Formula, Case, Theory, Remark, BDE(0 K) [eV]
the gas-phase dissociation TaCl4(NSi2H6) → TaCl3(NSi2H6) + Cl, -, B2GP-PLYP-D3(BJ)//ωB97X-D3(BJ), not checked against measurements, 4.00
the gas-phase dissociation Ta(tBu)Cl4 → TaCl4 + tBu, -, B2GP-PLYP-D3(BJ)//ωB97X-D3(BJ), not checked against measurements, 2.09
reaction YCl3(g) → YCl2(g) + Cl(g), -, ωB97M-V//ωB97X-D3(BJ), not checked against measurements, 5.35
reaction ReOCl3(g) → ReOCl2(g) + Cl(g), -, B2GP-PLYP-D3(BJ)//ωB97X-D3(BJ), not checked against measurements, 3.11
FSO3H(g) dissociating to SO2F(g) and OH(g), parent molecule: fluorosulfonic acid, PBE0-D3(BJ)//ωB97X-D3(BJ), not checked against measurements, 3.78
AsH → As + H (gas phase), -, PBE0-D3(BJ)//ωB97X-D3(BJ), not checked against measurements, 2.74
the gas-phase dissociation Zr(iPr)(OMe)3 → Zr(iPr)(OMe)2 + OCH3, -, r²SCAN-D4//ωB97X-D3(BJ), not checked against measurements, 4.79
the gas-phase dissociation SnCl(OH)3 → Sn(OH)3 + Cl, -, PBE0-D3(BJ)//ωB97X-D3(BJ), not checked against measurements, 3.67